Task: estimate the r2SCAN+D3(BJ) result for AgRuF6 in P-31c, no. 163.
Answer: net magnetic moment μ 0.38 μB per atom

Task: estimate the PBEsol+SOC result for Ni5Fe2W in I4/mmm, no. 139.
Answer: net magnetic moment μ 0.69 μB per atom

Task: estimate the LDA result for β-O in R-3m, no. 166.
Answer: net magnetic moment μ 1.00 μB per atom

Task: estimate the HSE06 result for MnCrB8 in P2/m.
Answer: net magnetic moment μ 0.08 μB per atom

Q: What does HSE06 give for D03-ordered AlFe3 (-2% biaxial strain in the (111) plane)?
A: The net magnetic moment μ is 1.98 μB per atom.
Experiment gives unstrained AlFe3 (Fm-3m) a saturation moment per atom of 1.3 μB.

Q: What does MS-B86bl give for Al5NiCo2 in R-3m, no. 166?
A: The net magnetic moment μ is 0.47 μB per atom.

Q: What does PBEsol give for MoCe2O6 in I-42m, no. 121?
A: The net magnetic moment μ is 0.22 μB per atom.

Q: What does r2SCAN give for Eu2CN2Cl2 in C2/m, no. 12?
A: The net magnetic moment μ is 2.00 μB per atom.

Task: estimate the HSE06 result for SrFe2O6 in P63/mcm (remark: not the ground state).
Answer: net magnetic moment μ 0.67 μB per atom

Task: estimate the LDA result for Y3TiN in Pm-3m (remark: doubtful).
Answer: net magnetic moment μ 0.33 μB per atom

Task: estimate the r2SCAN result for MnCs3Cl5 in I4/mcm, no. 140.
Answer: net magnetic moment μ 0.56 μB per atom

Q: What does WC give for Ru6AgCo in P2/m, no. 10?
A: The net magnetic moment μ is 0.18 μB per atom.

Task: estimate the PBEsol result for Mn4GaC2As in P-6m2 (at 4.5 GPa).
Answer: net magnetic moment μ 0.79 μB per atom

Q: What does LDA give for FeMnGe in Pmmn, no. 59 (at 2 GPa)?
A: The net magnetic moment μ is 1.57 μB per atom.

Task: estimate the r2SCAN result for Mn3Si in Pm-3n, no. 223 (remark: doubtful: the run may have ended in a false, metastable or unconverged electronic or spin state).
Answer: net magnetic moment μ 1.25 μB per atom

Q: What does r2SCAN+rVV10 give for Fe2WCSn in P4/mmm, no. 123 (+2% biaxial strain in the (001) plane, other dimensions held)?
A: The net magnetic moment μ is 0.80 μB per atom.

Task: estimate the PBEsol result for MnCrCaP2 in I-4m2, no. 119.
Answer: net magnetic moment μ 0.61 μB per atom

Task: estimate the PBEsol+SOC result for PuPt in R-3m (remark: not the ground state).
Answer: net magnetic moment μ 1.65 μB per atom
In the lab, PuPt (CrB type, Cmcm) shows a saturation moment per atom of 0.1 μB (approximate, magnetization).

Q: What does vdW-DF2 give for HfVTiTaS8 in P2/m, no. 10?
A: The net magnetic moment μ is 0.15 μB per atom.

Task: estimate the r2SCAN result for Co4MnV5 in P4/mmm, no. 123 (remark: doubtful).
Answer: net magnetic moment μ 0.78 μB per atom

Q: What does r2SCAN give for CoCr8 in I4/mmm, no. 139 (-1.2% uniaxial strain along [100])?
A: The net magnetic moment μ is 0.36 μB per atom.

Task: estimate the BEEF-vdW result for MnRu5Ga4 in P4/mmm (on the lattice of MnCo5Ga4).
Answer: net magnetic moment μ 0.21 μB per atom

Task: estimate the r2SCAN result for Cs2KRuC6N6 in Fm-3m.
Answer: net magnetic moment μ 0.06 μB per atom

Q: What does PBEsol give for Sc4CoCu3 in P4/mmm (remark: doubtful)?
A: The net magnetic moment μ is 0.04 μB per atom.

Task: estimate the r2SCAN result for Pd4FeNb in Cmmm, no. 65.
Answer: net magnetic moment μ 0.00 μB per atom

Q: What does r2SCAN give for C14H24N2NiO15P4 in C2/c (+2% biaxial strain in the (001) plane)?
A: The net magnetic moment μ is 0.03 μB per atom.

Task: estimate the PBEsol result for Mn2HfPb3O9 in P-3m1, no. 164.
Answer: net magnetic moment μ 0.00 μB per atom

Task: estimate the AM05 result for Cd3Fe4Ge in P4/mmm, no. 123.
Answer: net magnetic moment μ 0.93 μB per atom

Q: What does PBEsol give for BaMn2PBi in I4mm, no. 107 (remark: not the ground state)?
A: The net magnetic moment μ is 0.77 μB per atom.

Task: estimate the LDA result for GaMnPdBa in R3m, no. 160.
Answer: net magnetic moment μ 0.83 μB per atom

Task: estimate the mBEEF result for Ni3Co4Ru in Pmmm, no. 47.
Answer: net magnetic moment μ 1.34 μB per atom

Task: estimate the PBEsol result for In2CuCoNi2 in P3m1, no. 156 (-1.5% biaxial strain in the (0001) plane).
Answer: net magnetic moment μ 0.12 μB per atom